Compound & Case & Theory & Remark & Result \\
\hline
the aqueous equilibrium [CeF5(H2O)]²⁻ ⇌ [CeF5(OH)]³⁻ + H⁺ & - & ωB97M-V/SMD//B3LYP-D4 with 12 explicit outer waters & this method missed its lab check; the method's mean absolute error on like measurements is 1.6 log units & dissociation constant (pKa, 25 °C) 10.1; standard-state reaction Gibbs free energy (25 °C) 57.5 kJ/mol \\
Co(0001) (clean surface) & C atom (in CH3Al; bonded to 3 H and Al) of reacted AlMe2Cl (split into CH3Al (on Co), CH3 (on Co) and Cl (on Co)), adsorbate coverage of 1.19 per nm² & r2SCAN ΔSCF on r2SCAN+rVV10 geometries & its lab check passed, but had no case like this; other products may be lower; the hole is probably overscreened in this small cell & binding energy of the C 1s photoemission line (zero at the Fermi level, calibrated using one measured line) 283.62 eV \\